DFT results

At the r2SCAN ΔSCF on r2SCAN+rVV10 geometries level, a C atom (in C4H12N2Si; bonded to 3 H and N; one of 4 alike) of reacted SiH2(NMe2)2 (split into C4H12N2Si (on Ir and O), H (on O) and H (on Ir)) on 0.25 ML O(fcc)/Ir(111)-(2×2) (coverage = 0.98/nm2) (remark: not checked against measurements; other products may be lower) shows an initial-state part of the C 1s shift (relative to C bonded to 3 H and N in gaseous SiH2(NMe2)2, after adding the adsorbate-free surface's work function) of 1.63 eV. According to r2SCAN+rVV10//rev-vdW-DF2, the reaction Ru(C2H5)Cp(CO)2* + O* → Ru(C2H5)Cp(CO)* + CO2* on Ru(10-15) precovered with 5.9 O per nm² (in-plane cell area 1.69 nm²) (remark: the same calculation in rev-vdW-DF2 missed its lab check on clean surfaces' barriers; the layer rearranges into a higher form than its reference, and a lower one may exist; the barrier may be far too high, as the path may not begin at the reactant's lowest pose; the search may have missed a lower arrangement of the layer; the barrier may be too low, as DFT didn't follow the whole path; DFT didn't follow the whole path) has an activation barrier from the separately adsorbed reactants of 1.35 eV. According to HSE06 on r2SCAN geometries, an In atom (bonded to 6 O; to 5 O without the defect; 3.48 Å from the defect) at an O vacancy (charge +2; the missing O was bonded to 3 In and 1 Zn; nearest metals In at 2.0 Å, Zn at 2.3 Å, In at 2.4 Å, In at 2.7 Å and In at 3.5 Å) in amorphous oxide of In and Zn in the atomic ratio 1:3 (remark: such values missed their lab check, which had only other elements; a learned potential made the glass; includes a lasting rearrangement of the glass) has a quadrupole coupling C_Q of ¹¹⁵In of -246 MHz. According to transition-state theory on RPBE//r2SCAN+rVV10, the ligand transfer F* + NbCl5 → Cl* + NbFCl4, which hands Cl to a top La atom (originally bonded to 9 F) on (0001) facet of LaF3 (surface area of 1.33 nm² per cell) (remark: r2SCAN+rVV10 missed its lab check on barriers; a higher saddle may lie on the way; a lower path may exist) has a log10 of the rate of crossing the barrier in s⁻¹ (from the gas at 1 Torr, per free site, 350 °C) of -10.4. According to transition-state theory with Eckart tunneling on PBE0-D3(BJ)//ωB97X-D3(BJ), the protonolysis reaction SiCl(CH3)3(g) + CH3SH(g) → Si(CH3)3(SCH3)(g) + HCl(g) (remark: the same calculation in ωB97M-V missed its lab check on rates) has a log10 of the rate constant in cm³ molecule⁻¹ s⁻¹ (100 °C, high-pressure limit) of -32.9, a log10 of the rate constant in cm³ molecule⁻¹ s⁻¹ (200 °C, high-pressure limit) of -29.1, a log10 of the rate constant in cm³ molecule⁻¹ s⁻¹ (300 °C, high-pressure limit) of -26.5 and a log10 of the rate constant in cm³ molecule⁻¹ s⁻¹ (400 °C, high-pressure limit) of -24.7. At the RPBE//rev-vdW-DF2 level, the reaction Rh(EtCp)(cod)* + O* → Rh(cyclo[CH2CH2CHCHCH2CHCHCH])(EtCp)* + OH* on Rh(111) precovered with 7.6 O per nm² (1.57 nm² cell, cod: 1,5-cyclooctadiene) (remark: the layer has a lower arrangement that the search missed; the layer rearranges into a higher form than its reference, and a lower one may exist; the search may have missed a lower arrangement of the layer; it binds differently on the clean surface; the clean surface's cell may differ in width) shows an energy of the transition state less that on the clean surface, both relative to the gas of -0.25 eV. According to r2SCAN ΔSCF on r2SCAN+rVV10 geometries, a surface Hf atom (bonded to 6 O, and to S of the adsorbate; 1.4 Å below the adsorbate-free surface's top heavy atom) beside intact adsorbed thiophene on bare monoclinic HfO2(-111) (coverage 0.76 per nm²) (remark: its lab check passed, but had no case like this; its calibration, in a metal, may not carry over; less sure for a transition metal in a compound) has a core-level Hf 4f7/2 binding energy (from the vacuum level of the adsorbate-free surface, calibrated to one measured line) of 21.66 eV. According to r2SCAN meta-GGA, O diffusion along the coincidence interface of W(001) with TiN(001) (matched at 8:9 surface cells, rotated by 45°, TiN strained by -0.2% and -0.2%) (remark: this method missed its lab check; an idealized interface) has an activation energy including any defect formation (along [010]) of 1.75 eV, an activation energy including any defect formation (along [-100]) of 1.75 eV, an activation energy in the easiest direction minus the bulk's of 1.59 eV and an activation energy in the easiest direction minus the bulk's, plus the segregation energy of -2.37 eV.